Calculated properties

Calculations on monoclinic C<sub>10</sub>H<sub>12</sub>N<sub>2</sub> [Cc] with r2SCAN+rVV10 yield a formation energy per atom of -0.1 eV per atom.